*SiClN(CH₃)₂ → *N(CH₃)₂ + *SiCl on the Si-terminated (110) facet of Mo₅Si₃ | rev-vdW-DF2 (remark: not checked against measurements) | reaction energy (each species adsorbed separately) -0.33 eV
surface reaction Si₃H₈* → SiH₃SiH₂* + SiH₃* over Si-terminated C54-phase TiSi₂(111) pre-covered by 5.9 I atoms per square nanometre, 1.36 nm² cell | harmonic transition-state theory on optB88-vdW//rev-vdW-DF2 (remark: the same calculation in rev-vdW-DF2 missed its lab check on clean surfaces' barriers; the layer rearranges into a higher form than its reference, and a lower one may exist; the surface itself rearranges; the layer has a lower arrangement that the search missed) | log10 of the backward rate constant in s⁻¹ (300 °C, per site at unit coverages) -0.8
4H-SiC (P63mc), B on Si's site next to Sc on Si's site, 4H polytype, charge -1, spin 1/2, on the hexagonal site of Si and the quasi-cubic site of Si, about Cs symmetry, nucleus: C with 1 B at 1.69 Å, 2 Si at 1.88 Å and 1 Sc at 2.15 Å, with the most spin | PBEsol on HSE06 geometries | isotropic ¹³C hyperfine coupling a 53.8 MHz | axial ¹³C hyperfine coupling b (A∥ = a + 2b) 44.9 MHz | net spin on the atom (in its Voronoi cell) 0.473 electrons
N,F-codoped polar orthorhombic Hf₀.₅Zr₀.₅O₂ (Pca2_1) with N on 3.12% and F on 3.12% of the anion sites, stress-free, one quasi-random Hf16Zr16O60N2F2 cell | DFT-r2SCAN | mean static permittivity (at fixed strain) 23.2 | static permittivity along the long axis a (at fixed strain) 20.4 | static permittivity along b (at fixed strain) 24.5 | static permittivity along the polar axis c (at fixed strain) 24.8
SiH₃N(CH₃)₂(ads) on Si-terminated t-WSi₂(112) (Cl precoverage = 8.0 nm⁻²), 1.24 nm² cell | r²SCAN+rVV10//rev-vdW-DF2 (remark: the same calculation in rev-vdW-DF2 missed its lab check on clean surfaces; the surface itself rearranges; the layer has a lower arrangement that the search missed; may include a further rebuilding of the surface; it binds differently on the clean surface) | change in adsorption energy from the clean surface (positive if weaker) 1.01 eV
amorphous In-Zn oxide (In:Zn = 5:1), O atom (neighbours Zn at 1.85 Å (which has 4 O), In at 2.04 Å (5 O), In at 2.04 Å (6 O)), defect-free, quenched sample 4, 1 eV broadening, energy scale calibrated to ZnO's measured peak | r²SCAN with half a core hole (remark: such values missed their lab check; a learned potential made the glass) | onset of the O K-edge absorption (where the cross-section reaches 0.25 Mb) 531.58 eV | centroid of the O K-edge absorption (over 528 to 548 eV) 538.79 eV | peak energy of the O K-edge absorption (1st of 2 peaks) 535.0 eV | peak energy of the O K-edge absorption (2nd of 2 peaks) 537.4 eV
F-43m BAs host with germanium incorporated at 1.56% of the boron lattice positions (5.7×10²⁰ cm⁻³), periodic array of neutral dopants, at the undoped r2SCAN lattice, no spin-orbit coupling | HSE06 on r²SCAN geometries (remark: not checked against measurements) | number of free electrons per dopant 1 | calculated band gap of the undoped host 1.826 eV
dissociation of adsorbed SiHCl₃ into SiCl₃* and H* on Ni-terminated δ-Ni₂Si(100) (lattice parameters b < a < c) bearing 13.4 Si atoms per nm², 1.05 nm² cell | harmonic transition-state theory on RPBE//rev-vdW-DF2 (remark: the surface itself rearranges) | log10 of the backward rate constant in s⁻¹ (300 °C, per site at unit coverages) -3.2 | log10 of the reaction probability per collision from the gas (300 °C) -11.4
previously adsorbate-free (100) face of MgO loaded with 11.4 HBr per square nanometer, removal of one surface atom as MgBr2(g), 1.41 nm² cell | RPBE//r²SCAN+rVV10 (remark: not checked against measurements; a rebuilt layer, which a real surface needn't reach; an upper bound) | removal energy (at the easiest site found, with any ligands taken from the surface) 0.73 eV
solid Pt(C8H8NO)2 (C8H8NO has SMILES CC([O-])=Cc1ccccn1), molecular crystal, space group P21/c, 2 formula units per primitive cell, hypothetical packing copied from the Pd analogue | r²SCAN-D4//rev-vdW-DF2 (remark: the same calculation in rev-vdW-DF2 missed its lab check on differences between like compounds; melting and decomposition are ignored; this method overstates metal-organics' vapor pressures, on average over tenfold) | log10 of the vapor pressure in Pa (25 °C) -7.0 | log10 of the vapor pressure in Pa (175 °C) 1.3 | log10 of the vapor pressure in Pa (225 °C) 2.9 | log10 of the vapor pressure in Pa (275 °C) 4.2 | sublimation temperature at a vapor pressure of 1 Torr 474 K
amorphous Ga-Zn mixed oxide with a molar Ga-to-Zn ratio of 2:1, O atom (bonded to 2 Ga and 1 Zn; 2.89 Å from the defect) at an O vacancy holding one H (charge +1; as H on metal; the missing O was bonded to 3 Ga; nearest metals Ga at 1.8 Å, Ga at 1.9 Å, Ga at 2.9 Å, Ga at 3.5 Å and Zn at 3.5 Å) | LAK on r²SCAN geometries (remark: such values missed their lab check; a learned potential made the glass) | quadrupole coupling C_Q of ¹⁷O 4.95 MHz
elementary step CH₂CH₂NCH₂* + * → CH₂CHNCH₂* + H* on Ni₂Al₃(101̄1) with Al termination | r²SCAN+rVV10//rev-vdW-DF2 (remark: not checked against measurements) | reaction energy (each species adsorbed separately) -0.30 eV
indium vacancy (V_In) in the vicinity of the Al₂O₃/In₀.₅Ga₀.₅As(110) interface, 2.6 Å into the In0.5Ga0.5As from interface 2, the lower (110) face of In0.5Ga0.5As against Al2O3, at a site bonded to 4 As | DFT-HSE06 (remark: one site in one model; one charge is only metastable; the defect moves or rebonds away from this site; this method missed its lab check) | vertical level above valence band of In0.5Ga0.5As (charge +2 to +1) -0.05 eV | relaxation energy after the vertical transition (charge +2 to +1) 0.32 eV | mass-weighted displacement ΔQ between the charge states (+2/+1) 4.7 amu^½ Å
elementary step SiH₃N(CH₃)₂* → SiH₂N(CH₃)₂* + H* on RuSi(110) (CsCl structure, Ru/Si termination) precovered with 14.4 Si nm⁻², 0.97 nm² cell | rev-vdW-DF2 (remark: the surface itself rearranges) | Si-H distance in the transition state (breaking bond) 1.70 Å | magnitude of the transition state's imaginary frequency (rigid slab) 163 cm-1 | net Bader charge on the adsorbate in the transition state -0.18 e | zero-point correction to the forward barrier -0.10 eV
the reaction MoHCp(CO)3* → MoHCp(CO)2* + CO* on Mo(110) precovered with 1.7 (Cp) per nm², 1.75 nm² cell | harmonic transition-state theory on r²SCAN+rVV10//rev-vdW-DF2 (remark: the same calculation in rev-vdW-DF2 missed its lab check on clean surfaces' barriers; an adsorbed state may be short-lived; it may split as it lands; an earlier saddle may be higher; may be too fast, as any rise to the separated fragments isn't counted) | log10 of the forward rate constant in s⁻¹ (200 °C) 12.7 | log10 of the forward rate constant in s⁻¹ (300 °C) 12.8 | log10 of the forward rate constant in s⁻¹ (400 °C) 12.8
m-hafnium oxide, C-W pair (C_O–W_Hf), charge +1, spin 1/2, on the O site with 4 Hf at a mean 2.20 Å, about C1 symmetry, nucleus: Hf with 6 O at 2.03 to 2.23 Å and 1 C at 2.44 Å, 2.44 Å from the atom with the most spin | PBEsol on HSE06 geometries (remark: this charge is never the stable one) | net spin on the atom (in its Voronoi cell) 0.045 electrons
F-doped amorphous In-Ga-O (one F_O, In:Ga = 1:2), at an O site originally bonded to Ga at 1.83 Å, In at 2.06 Å, In at 2.15 Å | HISS (remark: a learned potential made the glass; not checked against measurements; one site in one model; it settled at another place or with other bonds; includes a lasting rearrangement of the glass) | Fermi level, counted upwards from the conduction band minimum, at which the ion takes two electrons and parts into a neutral O vacancy and a distant ion (charge +1) -0.23 eV
2H-aluminum nitride, Zr substitutional on Al, charge 0, spin 1/2, about Cs symmetry | PBEsol on HSE06 geometries | net spin on all the Al atoms 0.22 electrons | net spin on all the N atoms 0.25 electrons | net spin on all the Zr atoms 0.53 electrons
Al(111) (clean surface), ordered monolayer of the thiol C6HF5S (R-SH → RS* + ½ H2, R = pentafluorophenyl), 2.9 molecules per nm², 1 per cell | optB88-vdW on rev-vdW-DF2 geometries (remark: this kind of calculation missed its lab check; such changes were mostly too negative; noisy by about 0.05 eV; a thicker slab binds a little more weakly) | change in work function on coating 0.70 eV
diffusion of Mo within the plane of the Σ3 (111)/[11̄0] symmetric tilt GB of FCC Ir | RPBE (remark: the same calculation in r2SCAN missed its lab check) | segregation energy from its most stable site in bulk Ir (negative if bound) -0.07 eV
aqueous conversion of [Hf(H3SiO4)2(H2O)6]²⁺ (dodecahedral, singlet, ligand bound by 2 O, protonated at O ×6) to [Hf(H3SiO4)2(H2O)5]²⁺ (pentagonal bipyramidal, singlet, ligand bound by 2 O, protonated at O ×6), balanced by liquid water; ligand, in any protonation state: silicate | PBE0-D3(BJ)/SMD//B3LYP-D4 with no outer waters (remark: not checked against measurements) | standard Gibbs energy change at 25 °C -22.4 kJ/mol
a-Y₂O₃/a-SiO₂ interface with a nearby oxygen vacancy, 1.7 Å into the amorphous Y2O3 from interface 1, at a site bonded to 4 Y | DFT-r2SCAN (remark: one site in one model; a metastable level in HSE06; the glass itself may hold the carrier; the same calculation in HSE06 missed its lab check) | transition level above valence band of amorphous Y2O3 (+1/0) 3.28 eV
a single W adatom on Ta(110) with Ga in a quarter of its top layer | DFT-PBEsol (remark: the same calculation in r2SCAN+rVV10 missed its lab check on metal adatoms; the added element's arrangement is assumed) | adsorption energy from the free atom (negative if bound) -7.237 eV
SiCl3OC(CH3)(CHC(CH3)(O)) adsorbed on Sc/Si-terminated ScSi(010) (axes c < a < b) | RPBE//rev-vdW-DF2 (remark: the same calculation in rev-vdW-DF2 missed its lab check on binding energies; a lower, chelated state may have been missed) | harmonic free energy of adsorption at 10 Pa (200 °C) -0.11 eV | harmonic free energy of adsorption at 10 Pa (300 °C) 0.19 eV | harmonic free energy of adsorption at 10 Pa (400 °C) 0.49 eV
α-quartz SiO2(10-10) with 7.6 vicinal silanols per nm², C atom (in C2H6In; bonded to 3 H and In; one of 2 alike) of the adsorbed product of the step O-H* + InMe3 → O-InMe2* + CH4, coverage 0.76 per nm² | r²SCAN on r²SCAN+rVV10 geometries (remark: the product may have lower forms) | Bader charge of C (ground state) -0.32 e | Bader charge of C (with the core hole, counting its charge) -1.22 e | adsorbate's gain of Bader electrons with the core hole (which overstates the charge transfer) 0.11
In-Ga-Zn oxide (amorphous, 10:1:1 metal atomic ratio), Zn atom (bonded to 4 O; 3.66 Å from the defect) at an O vacancy holding one H (charge -1; as H on metal; the missing O was bonded to 3 In and 1 Zn; nearest metals In at 2.1 Å, In at 2.1 Å, Zn at 2.2 Å, In at 2.6 Å and Zn at 3.7 Å) | LAK on r²SCAN geometries (remark: such values missed their lab check; a learned potential made the glass; it may ionize in a larger cell; metals trap two of the electrons, and in HSE06 such forms are almost never as stable as charge +1) | quadrupole coupling C_Q of ⁶⁷Zn 21.4 MHz
reaction AlH(CH3)2* → Al(CH3)2* + H* on Al-terminated RuAl(100) precovered with 1.9 tmm per nm², 1.07 nm² cell, tmm: trimethylenemethane | harmonic transition-state theory on rev-vdW-DF2 (remark: this method missed its lab check on clean surfaces' barriers) | log10 of the forward rate constant in s⁻¹ (200 °C) -1.1 | log10 of the forward rate constant in s⁻¹ (300 °C) 1.5 | log10 of the forward rate constant in s⁻¹ (400 °C) 3.3 | log10 of the backward rate constant in s⁻¹ (300 °C, per site at unit coverages) 8.0 | log10 of the reaction probability per collision from the gas (300 °C, if the layer doesn't block it) -0.6
Nb4N3 (I4/mmm), Y migration by the vacancy mechanism, on Nb's site, paired with a vacancy of Nb, rich limits set by the pure elements or spontaneous vacancies, ignoring other compounds | DFT-r2SCAN (remark: this method missed its lab check; diffusion in real samples may be far faster) | activation energy of diffusion with equilibrium vacancies (Nb-rich) 5.46 eV | activation energy of diffusion with equilibrium vacancies (N-rich) 3.83 eV
monoclinic ZrO2 (P21/c), vanadium (V, which isn't a vacancy) on Zr's site, net spin 0 μB at charge +1 and 1 μB at charge 0 | DD-r²SCAN (remark: the host also self-traps holes; such values missed their lab check) | emission width at 0 K (hole capture at charge 0) 0.48 eV
GeSe₂ in non-crystalline form, one H2O molecule, at one cell's bottleneck, in a ring of 10 Ge and 10 Se atoms, centred 2.46 Å from the nearest atom of the undisturbed glass, closest contact H to Se 2.33 Å | r²SCAN on r²SCAN+rVV10 geometries (remark: not checked against measurements; a learned potential made the glass; one of the path's saddles is unconfirmed, so the barrier may be too low) | barrier to permeation (highest point of the easiest path through the glass, relative to the free gas) 0.09 eV | barrier to diffusion (highest point of the easiest path through the glass, relative to the lowest site) 0.56 eV
hydroxylated α-Al₂O₃(0001) surface with 15.3 bridging OH groups per nm², band of the rock of CH3 bonded to Al (mixed with the bend of OH bonded to two Al; antisymmetric Al-C stretch of CH3 bonded to Al; the 3rd highest in wavenumber of 3 such; 7 modes per cell) at the reacting site after the step O-SiMe3* + Al2Me6 → O-Al2Me5* + SiMe4 (earlier: SiMe3(NMe2) binds at O-H and loses NMe2 as HNMe2), 1.4 nm² cell | r²SCAN+rVV10 (remark: not checked against measurements; the product may have lower forms; less sure, as it couples to atoms that were held) | infrared intensity (per cell, field normal to the surface) 5.2 km/mol
2H-WSe2 (P63/mmc), N on Se's site next to a vacancy of Se, 2H polytype, at the measured lattice, charge +1, C3v symmetry, local vibrational mode: the 2nd highest of 2 | DFT-r2SCAN | isotope shift of the harmonic wavenumber (¹⁵N in place of ¹⁴N at the defect's N) -12.1 cm-1